Calculations on Y on the Zr site in zircon (ZrSiO₄) (charge +1, spin 1, about C1 symmetry, nucleus: Zr with 8 O at 2.06 to 2.31 Å, 7.08 Å from the atom with the most spin) with PBEsol on HSE06 geometries (remark: the isotropic part lacks core polarization) yield a Zr-91 spin-dipolar hyperfine constant A_dip (A∥ = A_iso + 2A_dip) of 0.19 MHz. Calculations on the gas-phase dissociation AsMe2(OtBu)⁻ → AsMe(OtBu) + CH3⁻ with ωB97M-V//ωB97X-D3(BJ) (remark: not checked against measurements; the ion is at best metastable) yield a dissociation energy (T = 0 K) of 2.01 eV. Calculations on SiH₃CH₃* → CH₃* + SiH₃* on silicon-terminated tetragonal WSi₂(112) with 14.5 preadsorbed Si atoms/nm² (surface cell area 1.24 nm²) with rev-vdW-DF2 (remark: not checked against measurements; the surface itself rearranges; the layer rearranges into a lower form than its reference; an adsorbed state may be short-lived; the search may have missed a lower arrangement of the layer) yield an energy change of the surface reaction, each species adsorbed on its own of -1.42 eV. Calculations on N on O's site next to Sr on Hf's site in HfZrO4 (Pc) (polar orthorhombic phase, Hf and Zr in alternate (001) planes, charge +2, spin 1/2, on the O site with 2 Hf and 1 Zr at a mean 2.11 Å, about C1 symmetry, nucleus: Zr with 7 O at 2.05 to 2.44 Å, 3.3 Å from the atom with the most spin) with PBEsol on HSE06 geometries (remark: the isotropic part is numerically unsure by about 3 MHz; the isotropic part lacks core polarization) yield an isotropic ⁹¹Zr HFCC of -16.4 MHz. Calculations on gaseous InH3(OH2) (name: aquatrihydridoindium) with binary-encounter-Bethe (BEB) theory on G0W0 levels//ωB97X-D3(BJ) (remark: not checked against measurements) yield a total ionisation cross section σ_ion for 12 eV electrons of 0.649 Å², a total ionisation cross section σ_ion for 15 eV electrons of 1.71 Å², a total ionisation cross section σ_ion for 20 eV electrons of 3.42 Å², a total ionisation cross section σ_ion for 30 eV electrons of 5.80 Å², a total ionisation cross section σ_ion for 50 eV electrons of 7.83 Å² and a total ionisation cross section σ_ion for 70 eV electrons of 8.29 Å². With r2SCAN, we obtain for cleavage along the (101̄1) plane of hexagonal magnesium (Mg) (P6₃/mmc, #194) (cut across the 2.02 Å interlayer gap) a rigid decohesion energy at an opening of 1.05 Å of 0.689 J m⁻², a rigid decohesion energy at an opening of 1.4 Å of 0.925 J m⁻², a rigid decohesion energy at an opening of 1.9 Å of 1.151 J m⁻², a rigid decohesion energy at an opening of 2.6 Å of 1.315 J m⁻², a rigid decohesion energy at an opening of 3.6 Å of 1.407 J m⁻² and a decohesion energy for complete rigid separation of 1.448 J m⁻². With r2SCAN on HSE06 geometries, we obtain for Ta on the Hf site complexed with N on the O site in ferroelectric orthorhombic hafnium oxide (charge +1, spin 1/2, on the O site with 3 Hf at a mean 2.10 Å, about C1 symmetry, nucleus: Hf with 6 O at 2.03 to 2.24 Å and 1 N at 2.25 Å, 2.25 Å from the atom with the most spin) (remark: the electron may be partly the host's own) a Voronoi spin population of the atom of -0.007 electrons. Calculations on Ir on the Ti site in rutile titanium dioxide (P4₂/mnm, #136) (M_tot = 2 μ_B at q = +3, M_tot = 3 μ_B at q = +2) with HISS (remark: the spin is unsure; depends on the cell's size; the host itself traps this carrier about as well; this method missed its lab check) yield a trap level Et − Ev (3+/2+) of 0.59 eV and a trap depth Ec − Et (3+/2+) of 3.57 eV.